Calculations on a P vacancy with added F near the interface of Al2O3 on In-terminated InP(001) (2.0 Å into the InP from interface 1, the upper cation-terminated (001) face of InP against Al2O3) with HISS (remark: one site in one model; a metastable level in HSE06; includes a wider rearrangement of the stack; its depth differs with its charge; the same calculation in HSE06 missed its lab check) yield a (+2/+1) charge transition level above the VBM of InP of 0.92 eV and a (+1/0) charge transition level above the VBM of InP of 0.31 eV.